Simulation summary

An O atom (bonded to 1 In, 1 Ga and 2 Zn; to 1 Ga and 2 Zn without the defect; 3.66 Å from the defect) at an O vacancy holding one H (charge +1; as H on metal; the missing O was bonded to 1 In, 2 Ga and 1 Zn; nearest metals Ga at 1.7 Å, In at 2.5 Å, Ga at 2.6 Å, Zn at 2.7 Å and Ga at 3.4 Å) in low-density a-InGaZnO4 (ρ = 5.53 g/cm³) was studied in r²SCAN (remark: such values missed their lab check; a learned potential made the glass), where its C_Q (e²qQ/h) of ¹⁷O equals 5.17 MHz and its asymmetry parameter of the nuclear quadrupole interaction equals 0.73.
Within r²SCAN, an O atom (bonded to 1 In and 2 Ga; 2.79 Å from the defect) at an O vacancy holding one H (charge -1; as H on metal; the missing O was bonded to 1 In and 2 Ga; nearest metals Ga at 1.6 Å, Ga at 2.2 Å, In at 2.5 Å, Ga at 2.7 Å and Ga at 3.5 Å) in amorphous In-Ga-Zn oxide (In:Ga:Zn = 2:3:1) (remark: such values missed their lab check; a learned potential made the glass; it may ionize in a larger cell; metals trap two of the electrons, and in HSE06 such forms are almost never as stable as charge +1) is found to have a C_Q (e²qQ/h) of ¹⁷O of 3.61 MHz and an asymmetry parameter of the nuclear quadrupole interaction of 0.55.
An O atom (neighbours In at 2.04 Å (which has 6 O), In at 2.14 Å (5 O), In at 2.15 Å (7 O); 3.4 Å from the defect) at an O vacancy (charge 0; the missing O was bonded to 1 In and 2 Ga; nearest metals Ga at 1.4 Å, Ga at 1.6 Å, In at 2.6 Å, In at 3.8 Å and In at 3.9 Å) in amorphous In-Ga mixed oxide with a molar In-to-Ga ratio of 1:1 was studied in r²SCAN (remark: such values missed their lab check; a learned potential made the glass; the sign means little, as η is near 1), where its C_Q (e²qQ/h) of ¹⁷O equals 2.51 MHz and its asymmetry parameter of the nuclear quadrupole interaction equals 0.91.